Calculated properties

TaRe2S2Se4 [P3m1]; rev-vdW-DF2; E_form: -0.5 eV per atom
AgCu2In5 [Cm]; PET-OMat-S (machine-learned potential); E_form: 0.0 eV per atom
Ba6SiGeO2 [#123]; DFT (LDA); E_form: -1.5 eV per atom
Cs2NaSmCl6 [Fm-3m]; DFT-PBEsol; E_form: -2.1 eV per atom